DFT results

| Formula | Space group | Theory | Calculated E_gap with SO coupling [eV] |
|---|---|---|---|
| Li2UPd5 | I4/mmm | r2SCAN meta-GGA | 0.00 |
| LaY2Sb3 | Immm | HSE06 hybrid DFT | 0.00 |
| NpAsTe | P21/m | r2SCAN+rVV10 | 0.00 |
| LaYPt2Si2 | P-3m1 | r2SCAN meta-GGA | 0.00 |